Computed values

Formula; Space group; System; Method; Calculated band gap [eV]
K3Sr3P2Sb; P-62m; -; GW (G0W0@HSE06); 1.3
trigonal Hf3PtS3Se5; P3m1; (0001) biaxial strain, ε = +1%; HISS+SOC; 1.0